First-principles data

Within r²SCAN+rVV10, a nitrogen substitutional on oxygen (next to 2 H) in H2FePO5 (C2/c) (N doping level: 5%) (remark: not the ground state; doubtful: the cell isn't fully relaxed) is found to have a total magnetization of the cell of 19 Bohr magnetons and a largest atomic spin magnetic moment of 4.071 Bohr magnetons.
Within r²SCAN, a neutral zinc-site vacancy (site 5 of 7) in Zn7MgO8 (Cm) (32-atom simulation cell) (remark: doubtful: the moment doesn't fit the electron count, so bands are partly filled on this k-mesh) is found to have a total magnetization of the cell of 1.751 Bohr magnetons and a largest atomic spin magnetic moment of 0.425 Bohr magnetons.
A neutral indium-site vacancy (site 2 of 6) in Al2In6P5As3 (P1) (32-atom simulation cell) was studied in r²SCAN+D4 (remark: doubtful: the moment doesn't fit the electron count, so bands are partly filled on this k-mesh), where its total magnetization of the cell equals 1.582 Bohr magnetons and its largest atomic spin magnetic moment equals 0.382 Bohr magnetons.
A molybdenum substitutional on antimony (5-fold site) in stibnite Sb2S3 (Pnma) (1 in every 16 substituted) was studied in r²SCAN+rVV10, where its total magnetization of the cell equals 3 Bohr magnetons.